Computed values

formula, case, theory, remark, result
gas-phase reaction CH3CH2SH + SiCl(OSiH3)3 → HCl + Si(OSiH3)3(SCH2CH3), second reactant: a molecular model of a chloride; surface modeled: silica, transition-state theory with Eckart tunneling on PBE0-D3(BJ)//ωB97X-D3(BJ), not checked against measurements, common logarithm of the high-pressure limiting rate coefficient in cm³ molecule⁻¹ s⁻¹ at 100 °C -30.3; common logarithm of the high-pressure limiting rate coefficient in cm³ molecule⁻¹ s⁻¹ at 200 °C -27.4; common logarithm of the high-pressure limiting rate coefficient in cm³ molecule⁻¹ s⁻¹ at 300 °C -25.4; common logarithm of the high-pressure limiting rate coefficient in cm³ molecule⁻¹ s⁻¹ at 400 °C -24.0
gas-phase ligand exchange between Co(CH2CHCH2)(CO)3 and SiCl4 to form CoCl(CO)3 and SiCl3CH2CHCH2, -, transition-state theory with Eckart tunneling on ωB97M-V//ωB97X-D3(BJ), "not checked against measurements; needs a change of spin, so may be far slower; another path, which needs no crossing of spins, may set the rate", base-10 logarithm of the bimolecular rate constant in cm³ molecule⁻¹ s⁻¹ for the triplet path at 100 °C in the high-pressure limit -31.7; base-10 logarithm of the bimolecular rate constant in cm³ molecule⁻¹ s⁻¹ for the triplet path at 200 °C in the high-pressure limit -27.8; base-10 logarithm of the bimolecular rate constant in cm³ molecule⁻¹ s⁻¹ for the triplet path at 300 °C in the high-pressure limit -25.3; base-10 logarithm of the bimolecular rate constant in cm³ molecule⁻¹ s⁻¹ for the triplet path at 400 °C in the high-pressure limit -23.5